{"compound": "IrNi₅", "space_group": "P-62m", "system": "biaxially strained by +0.75% in the (0001) plane", "method": "HSE06", "net spin moment [μB/atom]": 0.79}
{"compound": "K₂NaFeBr₆", "space_group": "Fm-3m", "method": "HSE06", "remark": "not the ground state", "net spin moment [μB/atom]": 0.50}
{"compound": "K2BaMnV2O8", "space_group": "P-3m1", "system": "+2% biaxial strain in the (11-20) plane, other dimensions held", "method": "mBJ", "net spin moment [μB/atom]": 0.36}
{"compound": "Cs₂CrBr₆", "space_group": "Fm-3m", "system": "[110] axis strained uniaxially by +3%", "method": "PBEsol", "net spin moment [μB/atom]": 0.23}